MoRh2 (P63/mmc): calculated and measured properties

Band gap
- calculated, DFT-HSE06: 0.00 eV
- calculated, r²SCAN+rVV10: 0.00 eV
- calculated, DFT-PBEsol: 0.00 eV
- calculated, DFT (LDA): 0.00 eV
- calculated, N12: 0.00 eV
- calculated, DFT-r2SCAN: 0.00 eV
- experiment: 0 eV (ε, hexagonal, a metal, no gap)